Formula & System & Theory & Remark & Result \\
\hline
monoclinic HfO$_2$ & vacancy–La defect pair ($\mathrm{V_{O}}$–$\mathrm{La_{Hf}}$), charge -2, spin 1/2, on the O site with 3 Hf at a mean 2.08 Å, about C1 symmetry, nucleus: O with 4 Hf at 2.15 to 2.31 Å, 3.96 Å from the atom with the most spin & r²SCAN on HSE06 geometries & in a test radical the isotropic part was over 25% off the all-electron value & ¹⁷O Fermi contact term -8.50 MHz; uniaxial hyperfine constant b of the oxygen-17 nucleus (A∥ = a + 2b) -1.85 MHz \\
gaseous RuH2Cl⁻ & triplet, anion of: chlorodihydridoruthenium & PBE0-D3(BJ)//ωB97X-D3(BJ) & the singlet is spin-contaminated, so the true gap is probably about twice this & singlet–triplet splitting ΔE$_{ST}$ (singlet minus triplet, no ZPE) 0.40 eV \\
the reaction N2H4* + Cl* → NH2NH* + HCl* on Rh(111) & - & r²SCAN+rVV10//rev-vdW-DF2 & the same calculation in rev-vdW-DF2 missed its lab check; the slab's lower magnetic state isn't used & activation energy E$_a$ (reference: reactants adsorbed separately) 1.63 eV \\
the reaction ScHCl2* + H* → ScCl2* + H2* on Al/Sc-terminated Al3Sc(111) & - & harmonic transition-state theory on optB88-vdW//rev-vdW-DF2 & the same calculation in rev-vdW-DF2 missed its lab check on barriers; the saddle is only one stage's, and another may be higher; DFT didn't follow the whole path & lg(k$_f$/s⁻¹) at 200 °C, site-normalised, unit coverages 3.8; lg(k$_f$/s⁻¹) at 300 °C, site-normalised, unit coverages 5.5; lg(k$_f$/s⁻¹) at 400 °C, site-normalised, unit coverages 6.7; 300 °C reverse rate constant per site at unit coverages, log10(k/s⁻¹) 9.5 \\
amorphous InGaZnO_x (In/Ga/Zn molar ratio 4/2/3) & O atom (bonded to 2 In, 1 Ga and 1 Zn at 1.88 to 2.24 Å), melt-quench model no. 6, without defects & r²SCAN with semicore states & such values missed their lab check; a learned potential made the glass & ¹⁷O QCC (C_Q) 2.56 MHz \\
perovskite SrTiO3 & (110) film at 0% biaxial strain, space group R3c & GGA-PBEsol & not checked against measurements; its symmetry isn't settled & strain energy relative to the unstrained cell 0.0 meV per formula unit; mean of the two in-plane principal stresses (tension taken as positive) -0.1 GPa \\
the gas-phase dissociative electron attachment e⁻ + ZrCl(NH2)2 → ZrCl(NH2) + NH2⁻ & - & B2GP-PLYP-D3(BJ)//ωB97X-D3(BJ) & not checked against measurements; a ground state's spin is unsure & thermochemical threshold at 0 K 3.94 eV \\
2H-MoSe$_2$ & Ta-on-Mo substitution ($\mathrm{Ta_{Mo}}$) & r²SCAN+rVV10 with HSE06 band edges + a hydrogenic model with r²SCAN's band mass & spin-orbit coupling matters here, and is left out; less sure for a partly filled d or f shell; this method missed its lab check & E(-/0) - E$_{VBM}$ 0.08 eV; E$_{CBM}$ - E(-/0) 1.31 eV \\
amorphous InGaZnO_x (In/Ga/Zn molar ratio 2/2/1) & Zn atom (bonded to 4 O; 2.93 Å from the defect) at interstitial H (charge +1; as a hydroxyl; nearest metals Zn at 2.4 Å, In at 2.4 Å, Zn at 2.6 Å, Ga at 2.7 Å and Zn at 2.9 Å) & r²SCAN & not checked against measurements; a learned potential made the glass; without the cell's charged background, about 0.2 eV higher per unit of positive charge; with the core hole its sign may differ & initial-state chemical shift of the Zn 1s binding energy from its mean in the defect-free film 0.02 eV; initial-state Zn 1s core-level binding energy shift relative to the same atom in the defect-free structure 0.06 eV \\
gaseous InF2I & name: difluoroiodoindium & binary-encounter-Bethe (BEB) theory on Hartree-Fock orbitals with an ωB97M-V threshold & not checked against measurements & total electron-impact ionization cross section Q$_{ion}$(12 eV) 0.336 Å²; total electron-impact ionization cross section Q$_{ion}$(15 eV) 1.42 Å²; total electron-impact ionization cross section Q$_{ion}$(20 eV) 3.39 Å²; total electron-impact ionization cross section Q$_{ion}$(30 eV) 6.19 Å²; total electron-impact ionization cross section Q$_{ion}$(50 eV) 8.76 Å²; total electron-impact ionization cross section Q$_{ion}$(70 eV) 9.49 Å² \\
the gas-phase reaction GaF2(OH) → GaF2 + OH & - & r²SCAN-D4//PBE0-D3(BJ) & not checked against measurements & BDE_298 398.4 kJ/mol \\
amorphous In-Ga-Zn oxide (In:Ga:Zn = 1:4:1) & O atom (bonded to 2 Ga and 1 Zn at 1.84 to 2.06 Å), defect-free, quenched sample 1 & HSE06 on r²SCAN geometries & such values missed their lab check; a learned potential made the glass & ¹⁷O QCC (C_Q) 6.24 MHz \\
a-InGaZnO$_4$ model prepared by cooling at 3 K/ps & O atom (bonded to 2 In and 1 Ga; 1.77 Å from the defect) at interstitial H (charge +1; as a hydroxyl; nearest metals In at 2.3 Å, Zn at 2.4 Å, Zn at 2.4 Å, Ga at 2.7 Å and In at 2.8 Å) & r²SCAN & such values missed their lab check; a learned potential made the glass; includes a lasting rearrangement of the glass & ¹⁷O QCC (C_Q) -4.69 MHz; quadrupolar asymmetry parameter η$_Q$ 0.56 \\
gas-phase dissociation RuCpH(CO)⁺ → RuCp(CO) + H⁺ & - & ωB97M-V//ωB97X-D3(BJ) & not checked against measurements & reaction energy for dissociation at 0 K 9.20 eV \\
S_Hf in free-standing monolayer 1T-HfS$_2$ & - & rev-vdW-DF2 & not checked against measurements & formation energy when neutral (from α-S and hcp Hf) 6.29 eV; neutral defect formation energy (Hf-rich) 8.64 eV; neutral defect formation energy (S-rich) 1.57 eV \\
low quartz (SiO$_2$) & C–Al defect pair ($\mathrm{C_{O}}$–$\mathrm{Al_{Si}}$), q = +3, point group C1 & RPBE at r²SCAN's lattice & the structure may be metastable in r2SCAN & length of the defect's C-O bond 1.126 Å \\